Calculations on the point defect Zn_{Co} in Co4NbSc (F-43m, No. 216) (1 in 16) with r2SCAN meta-GGA yield a substitution energy E_sub of -0.08 eV.
Calculations on the neutral point defect V_{Y} in WYN3 (R3c, No. 161) (40-atom cell, from the pure elements) with DFT (PBEsol) (remark: doubtful) yield an energy of formation of 9.53 eV.